Simulation summary

[r2SCAN] monoclinic Ti₈VBi₂ (C2/m): magnetic moment per atom = 0.0 μB per atom
[r2SCAN] tetragonal Y₂TiIr₃Si₄ (P4̄m2): elastic shear modulus = 42.2 GPa, elastic modulus = 117 GPa, Poisson ratio (ν) = 0.38, crystal density = 8.90 g/cc, bulk modulus under hydrostatic loading = 167 GPa, elastic anisotropy index Aᵁ = 0.18
[r2SCAN] Ag2Ta3TeS6 (Amm2): unscreened intraband plasma energy = 2.17 eV, minimum Drude plasma frequency over polarization directions = 1.79 eV, lowest-energy plasmon = 0.81 eV, transparency window width above the plasmon energy = 0.51 eV, opaque-surface solar absorptance α_sol = 64 %, light transmittance τ_v of a 10 nm layer = 45 %
[r2SCAN] cubic Ba₂ZrIrO₆ (Fm3̄m): CIELAB lightness = 47, CIE a* = -3, b* = -5, chroma C* = 6
[r2SCAN] cubic MgZn₃S₄ (P4̄3m): B_0 = 73 GPa
[r2SCAN] trigonal BiInIrO₆ (P3̄1c), 193Ir Mössbauer spectrum: isomer shift at Ir nuclei with respect to a metallic Ir absorber = 0.71 mm/s
[r2SCAN+rVV10 shifted to the HSE06 gap] rhombohedral SrCdAsI (R3̄m): refractive index extrapolated to infinite wavelength = 2.61, ε_inf = 6.82, real refractive index (589 nm) = 3.03, Δn (long-wavelength limit) = 0.153, refractive-index anisotropy at 589 nm = 0.351, threshold energy for direct absorption of 1 per micrometer = 1.89 eV
[r2SCAN] cubic RhPtAs (F4̄3m): 450 nm reflectance = 42 %, 550 nm reflectance = 49 %, 633 nm reflectance = 58 %, 650 nm reflectance = 56 %
[r2SCAN] SrNb(BO3)2 (P-1): hull distance = 71 meV atom⁻¹, energy of cohesion = 6.60 eV atom⁻¹, crystal density = 4.14 g/cc
[r2SCAN] tetragonal Rb₂WMoN₄ (I4̄): magnetic moment per atom = 0.1 μB per atom
[r2SCAN] rhombohedral Nb₃V₃Rh₂ (R32): average volume of niobium atoms by Bader partitioning = 15.2 Å³, average volume of vanadium atoms by Bader partitioning = 11.5 Å³, average volume of rhodium atoms by Bader partitioning = 21.0 Å³
[r2SCAN shifted to the HSE06 gap] BaYAuS3 (Cmcm): calculated absorption onset relative to the band gap = 0.31 eV, threshold energy for direct absorption of 10 per micrometer = 3.54 eV, α_direct at λ = 589 nm = 0.00 per μm, ideal solar cell efficiency for a 0.5 μm thick absorber with direct absorption only = 6.5 %
[r2SCAN+rVV10] hexagonal zirconium diselenide (P6₃mc): elastic shear modulus = 19.9 GPa, elastic modulus = 49.8 GPa, Poisson ratio (ν) = 0.25, crystal density = 5.30 g/cc, bulk modulus under hydrostatic loading = 27.4 GPa, elastic anisotropy index Aᵁ = 5.6; vs experiment: ZrSe2 (P-3m1): density = 5.47 g/cm³
[r2SCAN] triclinic La₃AuGe (P1̄): avg. Bader charge (La) = 1.08 e, avg. Bader charge (Au) = -1.56 e, avg. Bader charge (Ge) = -1.68 e
[r2SCAN+rVV10] triclinic C₁₈H₁₆O₅S (P1̄): m_h* along a = 2.9 m_e
[r2SCAN+rVV10] Rb3ScU2S6 (C2/m): Rb 4p electron count per atom (filled states) = 6.0, centroid of the occupied Rb 4p PDOS (E_F = 0) = -12.59 eV, Sc 3d electron count per atom (filled states) = 1.6, U 6d electron count per atom (filled states) = 2.1, U 5f electron count per atom (filled states) = 3.1, centroid of the occupied U 5f PDOS (E_F = 0) = -0.55 eV
[r2SCAN] trigonal Rb₃K(TeO₃)₂ (P3̄m1): r2SCAN E_g w/o SOC = 3.88 eV
[r2SCAN] rhombohedral RaGa₂As₂O₇ (R32): avg. Bader charge (Ra) = 1.74 e, avg. Bader charge (Ga) = 1.96 e, avg. Bader charge (As) = 1.76 e, avg. Bader charge (O) = -1.31 e
[r2SCAN+U] monoclinic BaV₂F₈ (C2/m): closest V–F contact distance = 1.89 angstrom, closest Ba–F contact distance = 2.79 angstrom
[r2SCAN] tetragonal CaZrRh (P4/nmm): magnitude of the Zr quadrupole coupling constant = 23.2 MHz, max. NQR freq. (Zr) = 6.97 MHz, principal component of the electric field gradient at the rhodium site = -4.30 ×10²¹ V/m², (V_xx − V_yy)/V_zz at the Rh site = 0.00
[r2SCAN] tetragonal MgGa₂Sn₂ (P4/mbm): Sn 5p electron count per atom (filled states) = 2.4, centroid of the occupied Sn 5p PDOS (E_F = 0) = -3.25 eV
[r2SCAN] tetragonal Pd₁₅Zn₄Sb (P4/mmm): 450 nm reflectance = 61 %, 550 nm reflectance = 62 %, 633 nm reflectance = 62 %, 650 nm reflectance = 63 %
[HSE06] orthorhombic calcium tetraborate (Pmn2₁): calculated E_g (direct) = 8.93 eV, calculated band gap with SOC = 8.59 eV
[HSE06] Rb3TlMn2Br9 (P-3m1): maximum absolute site-projected moment within Mn spheres = 4.45 μ_B, maximum absolute site-projected moment within Tl spheres = 0.16 μ_B